First-principles data

Sc2Te3 (Immm) by r²SCAN+rVV10 → mean vibrational frequency 131 1/cm, Debye temperature from the mean phonon frequency 251 K, max. phononic bandgap width 12 1/cm, zero-point vibrational energy (ZPVE) 24.4 meV per atom, isochoric specific heat capacity (298 K) 0.254 kJ/(kg K)
Zn3BeSe4 (I-42m) by r2SCAN → Zn-projected mean phonon frequency 149 1/cm, Be-projected mean phonon frequency 443 1/cm, Se-projected mean phonon frequency 164 1/cm
PdB2S4O16 (P-1) by r²SCAN+rVV10 → Pd-projected mean phonon frequency 188 1/cm, B-projected mean phonon frequency 819 1/cm, S-projected mean phonon frequency 681 1/cm, O-projected mean phonon frequency 554 1/cm
Cd2OS (Cmc2_1) by r2SCAN → Cd-projected mean phonon frequency 107 1/cm, O-projected mean phonon frequency 380 1/cm, S-projected mean phonon frequency 218 1/cm
EuSeO3Cl (Pnma) by r2SCAN → Eu-projected mean phonon frequency 126 1/cm, Se-projected mean phonon frequency 250 1/cm, Cl-projected mean phonon frequency 132 1/cm, O-projected mean phonon frequency 406 1/cm
langasite-type Ba3Zn3TeO14P2 by r2SCAN → Ba-projected mean phonon frequency 102 1/cm, Zn-projected mean phonon frequency 183 1/cm, P-projected mean phonon frequency 637 1/cm, Te-projected mean phonon frequency 254 1/cm, O-projected mean phonon frequency 467 1/cm
Ba2AgSbO6 (I4/m) by r2SCAN → Ag-projected mean phonon frequency 193 1/cm, Ba-projected mean phonon frequency 102 1/cm, Sb-projected mean phonon frequency 222 1/cm, O-projected mean phonon frequency 364 1/cm
MgScO4B (Pnma) by r2SCAN → Mg-projected mean phonon frequency 314 1/cm, Sc-projected mean phonon frequency 291 1/cm, B-projected mean phonon frequency 902 1/cm, O-projected mean phonon frequency 493 1/cm